Compound	Space group	System	Functional	Remark	Result
monoclinic Ga3NAsSb(010) slab	Cm	7.6 Å film	HSE06	-	valence band maximum below the vacuum level 5.31 eV
YScO3	Imma	Ba substituting for Y, 25% Ba	LAK	-	net magnetic moment of the simulation cell (spin only) 1 μB; highest spin moment of any atom 0.572 μB
tetragonal Pt3Al	P4/mbm	Ru atom occupying a Pt lattice site (site 1 of 3), 1 in 24	HSE06	-	D(E) averaged from about 0.4 eV below to about 0.4 eV above EF 0.413 states/eV per atom
trigonal Mg2Cd2S3Te(11-20) slab	P3m1	8.4 Å film	LDA	-	electron affinity 3.87 eV
tetragonal LaRuIrB2(100) slab	I-4m2	7.8 Å film	r2SCAN	-	D(E) averaged from about 0.2 eV below to about 0.2 eV above EF 0.467 states/eV per atom
Ni2In-type Zr2Al	-	-	rev-vdW-DF2	-	K0 105 GPa
monoclinic Sn3Si3C4Ge2	Cm	-	MS2	doubtful: it includes the strain energy of another functional's geometry	ΔHf 0.54 eV atom⁻¹
trigonal NbS	P3m1	In atom occupying a Nb lattice site, 1 in 18	GFN1-xTB (tight binding)	doubtful: it relaxed to a cell whose proportions differ from the given one's by over 8%	D(E) averaged from about 0.4 eV below to about 0.4 eV above EF 1.332 states/eV per atom
monoclinic SrSe2	C2/c	Br atom occupying a Se lattice site, 1 in 16	PBEsol	-	theoretical electronic gap between occupied and empty levels 0.000 eV
CoRu3Cu2Al6	I4mm	-	PET-OMat-S (machine-learned potential)	-	ΔHf -0.54 eV atom⁻¹
orthorhombic SrAuGa2Sn(100) slab	Imm2	6.5 Å film	PET-MAD-S 1.6 (machine-learned potential)	-	specific surface energy 0.72 J/m2
tetragonal BiNbO4	I41/a	-	PBEsol	-	ΔHf -2.16 eV atom⁻¹
monoclinic La2SiO5	P21/c	-	BLYP	doubtful: it includes the strain energy of another functional's geometry	ΔHf -3.43 eV atom⁻¹
trigonal SrCa2O3	P-3m1	-	HLE17	-	average electron effective mass 0.64 m0
thortveitite-type Sc2Ge2O7	-	Li atom occupying a Ge lattice site, 25% Li	r2SCAN	-	cell parameter a 6.511 Å; cell length b 8.914 Å; c-axis lattice parameter 4.910 Å; mean distance between the dopant and its 4 nearest neighbours 1.935 Å; ΔV_atom/V_atom 1.014 %
monoclinic Zr5TiN6	C2/m	neutral Zr vacancy (site 2 of 3), 36-atom cell, from the pure elements	PET-MAD-S 1.6 (machine-learned potential)	-	formation enthalpy 2.66 eV